compound, system, functional, remark, E_seg relative to the most stable site in bulk W (negative if bound) [eV]
interstitial C in a bcc W Σ27 (1 -4 1)/(-11 -4 5) asymmetric GB with 35.4° misorientation, "ML-potential energy ranking 26 of 77 (1 = lowest energy), solute loading 0.78 atoms per nm²", DFT-r2SCAN, not checked against measurements, -1.78